At the r2SCAN+U level, an ilmenite-type MnNiO₃(10-14) slab in R-3 (terminated by O over 2 O) shows a moment within spheres of topmost atoms (Mn) of 2.56 μB and a moment within spheres of topmost atoms (Ni) of 1.62 μB.
At the r2SCAN with HSE06 band edges level, a nitrogen-for-selenium substitution (N_{Se}) in La₄O₇Se₃Si₂ in I4₁/amd (site multiplicity 4, Wyckoff letter b, coordinates 0, 0.25, 0.38) (remark: further charges may be stable) shows a transition level above valence band (0/-1) of 0.67 eV and a transition level below conduction band (0/-1) of 2.66 eV.